With r2SCAN meta-GGA, we obtain for chalcopyrite zinc tin nitride in I-42d a calculated band gap E_g of 0.41 eV.
Calculations on Sc2SiO5 in Cmc21 with HSE12 yield a volume of 11.4 Å^3/atom.
With vdW-DF-C09, we obtain for AuInSn in P4/nmm a volume of 23.2 Å^3/atom.
With DFT-LDA, we obtain for Cd3Al3Bi3SeS2 in Cm a volume of 27.9 Å^3/atom.
Calculations on MgYZn2Hg in I-4m2 with HSEsol yield a volume of 20.1 Å^3/atom.
Calculations on FrK4Br5 in Immm (+3.6% uniaxial strain along [010], other dimensions held) with r2SCAN meta-GGA (remark: without LO-TO splitting) yield a maximum zone-center phonon frequency (no LO-TO splitting) of 141 1/cm.
Calculations on Y4ScAl5 in P4/mmm with PET-OMat-S (machine-learned potential) yield a G_VRH of 34.49 GPa, a Hill Young's modulus E_H of 88.17 GPa, a second-order elastic constant C11 of 81.67 GPa, a second-order elastic constant C12 of 59.10 GPa, a second-order elastic constant C13 of 58.65 GPa and a second-order elastic constant C33 of 80.26 GPa.
With MN12-SX, we obtain for SrAl2C2 in P-3m1 a calculated smallest direct gap of 2.005 eV.
Calculations on Mg3Zr2 in R-3m with DFT (PBEsol) (remark: without LO-TO splitting) yield a maximum zone-center phonon frequency (no LO-TO splitting) of 247 1/cm.
Calculations on PbSWO6 in P3 (fixed BaSWO6 cell) with DD-r²SCANH yield a calculated band gap E_g of 5.16 eV.
With DFT (PBEsol), we obtain for Ga2Al2P3Sb in Amm2 an incompressibility of 74 GPa.
Calculations on PtAuAg2 in P-6m2 with DFT-LDA yield a volume of 15.8 Å^3/atom.